Computed values

When tetragonal Rb2GaF5 [P4/mmm] is calculated with r2SCAN+SOC (remark: doubtful), the harmonic average of the effective mass of holes over crystal directions is 5.027 m_e.

We ran PBEsol on monoclinic Cs3KLi2P2 [Pm] (remark: doubtful) and found that its harmonic average of the effective mass of holes over crystal directions is 1.934 m_e.

When orthorhombic Zn5S3SeTe [Imm2] is calculated with r2SCAN+D3(BJ) (remark: doubtful), the harmonic average of the effective mass of holes over crystal directions is 0.491 m_e.

We ran r2SCAN on AlGa3AsSb3 [Pmm2] and found that its harmonic average of the effective mass of holes over crystal directions is 0.108 m_e.

When tetragonal Cd3Be2SeTe4 [I-4m2] is calculated with r2SCAN, the harmonic average of the effective mass of holes over crystal directions is 0.282 m_e.

We ran LDA on rhombohedral Ca4TeSe3 [R-3m] and found that its harmonic average of the effective mass of holes over crystal directions is 0.403 m_e.

When hexagonal ScAuO2 [P63/mmc] (-1% isotropic strain within the (0001) plane) is calculated with LAK, the harmonic average of the effective mass of holes over crystal directions is 0.598 m_e.

When rhombohedral Pb6HgSe3Te4 [R3m] is calculated with TASK, the harmonic average of the effective mass of holes over crystal directions is 0.258 m_e.

We ran MGGAC on rhombohedral Li3NbSe3Te [R3m] (remark: doubtful) and found that its harmonic average of the effective mass of holes over crystal directions is 1.690 m_e.

We ran r2SCAN+D3(BJ) on monoclinic Sb2As2TeSe5 [Cm] and found that its harmonic average of the effective mass of holes over crystal directions is 0.253 m_e, its ω_max(Γ) of the simulation cell is 241.5 cm⁻¹ and its enthalpy of mixing ΔH_mix from the C2/m end members SbAsTe3 and SbAsSe3 is 9.364 meV/atom.

When rock-salt sodium bromide [Fm-3m] (uniaxial strain ε = -2% along [110]) is calculated with LDA+SOC, the harmonic average of the effective mass of holes over crystal directions is 0.894 m_e.

We ran r2SCAN on MgHgSn2AsP3 [P1] and found that its harmonic average of the effective mass of holes over crystal directions is 0.189 m_e, its ω_max(Γ) of the simulation cell is 359.5 cm⁻¹ and its enthalpy of mixing ΔH_mix from the I-4 end members MgHgSn2As4 and MgHgSn2P4 is 1.911 meV/atom.